Calculated properties

NiO in Fm-3m | LDA (VWN) (remark: not the ground state) | density of states within about 0.4 eV of the Fermi energy 1.083 states/eV per atom | largest local spin magnetic moment μ_spin 0.000 μB [expt.: ordered moment 1.81 μB (single crystal, for Ni, form factor extrapolated to Q = 0, neutron diffraction)]